Within GFN1-xTB (tight binding), ordered In0.5Al0.25Ga0.25P (Cm, No. 8) is found to have a cell volume per atom of 23.8 Å^3/atom.
PbCaTe2 (R-3m, No. 166) was studied in PET-OMat-S (machine-learned potential), where its cell volume per atom equals 34.4 Å^3/atom.